tetragonal Pd-Pt-Sn compound Pd₂PtSn [P4/mmm], (001)-plane biaxial strain: -4.5% by MS-B86bl → density of states within about 0.2 eV of the Fermi level 0.237 states/eV per atom, mean Fermi velocity 3.343 10⁵ m/s, energy relative to the unstrained cell 64.53 meV/atom, mean in-plane stress, positive in tension -15.12 GPa
tetragonal Ag₂KSbSe₄ [I4̄2m], (100)-plane biaxial strain: -0.5% by LDA → density of states within about 0.2 eV of the Fermi level 0.033 states/eV per atom
hexagonal GaPtMn [P6₃/mmc] by r²SCAN+SOC → density of states within about 0.2 eV of the Fermi level 0.331 states/eV per atom, largest spin moment on one atom 4.002 μB, largest orbital moment on one atom, in size 0.028 μB
tetragonal Ru₂LaSi₂N [I4/mmm], uniaxially strained by +3% along [110], zero transverse strain by HSE06 → density of states within about 0.2 eV of the Fermi level 0.126 states/eV per atom, energy relative to the unstrained cell 12.55 meV/atom, uniaxial stress, positive in tension 8.149 GPa
tetragonal gold indium silver antimonide Au₂InAg₂Sb [P4̄m2] by HSE06 → density of states within about 0.2 eV of the Fermi level 0.280 states/eV per atom
hexagonal Mg-Ga compound MgGa₂ [P6̄2m] by OFR2 → density of states within about 0.2 eV of the Fermi level 0.394 states/eV per atom
cubic Fe-Ni-Sn compound Fe₂NiSn [F4̄3m] by PBEsol+SOC → density of states within about 0.2 eV of the Fermi level 0.775 states/eV per atom, largest spin moment on one atom 2.725 μB, largest orbital moment on one atom, in size 0.065 μB
tetragonal Hf-Mg compound HfMg [P4/nmm] by HSE06 → density of states within about 0.2 eV of the Fermi level 0.266 states/eV per atom, mean Fermi velocity 5.859 10⁵ m/s
tetragonal Ta-Ni-Sn compound TaNi₆Sn [P4/mmm], in the unit cell of TaPt₆Sn by WC → density of states within about 0.2 eV of the Fermi level 0.725 states/eV per atom
tetragonal Cu₂AgAsTe₄ [I4̄2m], (001)-plane biaxial strain: +1.6% by MS0 → density of states within about 0.2 eV of the Fermi level 0.210 states/eV per atom
C15 Rh₂La [Fd3̄m] by r²SCAN+rVV10 → density of states within about 0.2 eV of the Fermi level 0.457 states/eV per atom
hexagonal niobium cobalt aluminum silicide Nb₃CoAl₃Si₂ [P6̄2m] by r2SCAN → density of states within about 0.2 eV of the Fermi level 0.436 states/eV per atom
cubic magnesium lanthanum nitride MgLa₃N [Pm3̄m] by r2SCAN (remark: doubtful: the average over energy may be far from the value at the Fermi level itself, and can even change the other way) → density of states within about 0.2 eV of the Fermi level 0.838 states/eV per atom
HfAu2Al [Fm-3m] by HSE06 → density of states within about 0.2 eV of the Fermi level 0.253 states/eV per atom, mean Fermi velocity 9.577 10⁵ m/s
tetragonal molybdenum gallium germanide Mo₄GaGe [P4/mmm] by SCAN+rVV10 → density of states within about 0.2 eV of the Fermi level 0.662 states/eV per atom
HfCuNi [I4mm] by optPBE-vdW → density of states within about 0.2 eV of the Fermi level 0.403 states/eV per atom, mean Fermi velocity 4.851 10⁵ m/s
tetragonal ZrHfCN [P4/mmm] by optB88-vdW → density of states within about 0.2 eV of the Fermi level 0.239 states/eV per atom, mean Fermi velocity 8.462 10⁵ m/s
Fe2PtPd [P4/mmm] by BLYP+SOC → density of states within about 0.2 eV of the Fermi level 0.713 states/eV per atom, largest spin moment on one atom 2.859 μB, largest orbital moment on one atom, in size 0.094 μB
orthorhombic Y-Rh-Au-Cu compound YRhAuCu [Pmmm], in the unit cell of YRhAuAg by r2SCAN → density of states within about 0.2 eV of the Fermi level 0.139 states/eV per atom, Drude plasma energy (mean over directions) 3.502 eV, resistivity times mean free path, ρλ (mean over directions) 34.07 10⁻¹⁶ Ω m²
tetragonal barium silver zinc arsenide BaAgZnAs₂ [I4̄m2] by PBEsol → density of states within about 0.2 eV of the Fermi level 0.360 states/eV per atom, shear modulus (Hill average) 21.15 GPa, Young's modulus (Hill average) 56.80 GPa, elastic constant C11 110.0 GPa, elastic constant C12 30.40 GPa, elastic constant C13 49.17 GPa
tetragonal Rh-Zn compound Rh₃Zn [P4/mmm], in the unit cell of Cu₃Zn by PBEsol → density of states within about 0.2 eV of the Fermi level 0.977 states/eV per atom, mean Fermi velocity 3.615 10⁵ m/s, Drude plasma energy (mean over directions) 6.573 eV, Drude plasma energy (in the basal plane) 7.129 eV, Drude plasma energy (along c) 5.289 eV, resistivity times mean free path, ρλ (mean over directions) 6.104 10⁻¹⁶ Ω m²
YLaNi4Ga2 [P-6m2] by HISS+SOC → density of states within about 0.2 eV of the Fermi level 0.441 states/eV per atom
tetragonal lanthanum manganese iron germanide LaMnFeGe₂ [I4̄m2] by MS1 → density of states within about 0.2 eV of the Fermi level 0.580 states/eV per atom, spin polarisation near the Fermi level -2.56 %, largest spin moment on one atom 3.668 μB
tetragonal La-Zn-Ga compound La₃ZnGa₂ [P4/mmm] by LDA → density of states within about 0.2 eV of the Fermi level 0.855 states/eV per atom
orthorhombic cadmium platinum tin oxide CdPtSn₂O₆ [Cmmm], +0.75% [001] uniaxial strain by r2SCAN → density of states within about 0.2 eV of the Fermi level 0.061 states/eV per atom, energy relative to the unstrained cell 0.526 meV/atom, uniaxial stress, positive in tension 1.788 GPa
SrIr2As2 [I4/mmm] by AM05 → density of states within about 0.2 eV of the Fermi level 0.416 states/eV per atom
tetragonal lithium nickel phosphide LiNi₂P₂ [I4/mmm], biaxially strained by +4.5% in the (001) plane, cell otherwise fixed by HSE06 → density of states within about 0.2 eV of the Fermi level 0.372 states/eV per atom, energy relative to the unstrained cell 40.19 meV/atom, mean in-plane stress, positive in tension 10.16 GPa
delta-Ni₂Al₃, -1% [112̄0] uniaxial strain by PBEsol → density of states within about 0.2 eV of the Fermi level 0.259 states/eV per atom, energy relative to the unstrained cell 0.935 meV/atom, uniaxial stress, positive in tension -2.221 GPa
hexagonal yttrium silver silicide YAgSi [P6̄2m] by PBEsol → density of states within about 0.2 eV of the Fermi level 0.163 states/eV per atom
cubic silver palladium phosphide AgPdP [F4̄3m] by HSE12s → density of states within about 0.2 eV of the Fermi level 0.428 states/eV per atom, mean Fermi velocity 9.272 10⁵ m/s
monoclinic magnesium nickel nitride Mg₂NiN₂ [C2/m], biaxially strained by +3% in the (001) plane, cell otherwise fixed by vdW-DF-cx → density of states within about 0.2 eV of the Fermi level 0.223 states/eV per atom
Pb2SSe2Te [P3m1] by LDA → density of states within about 0.2 eV of the Fermi level 0.200 states/eV per atom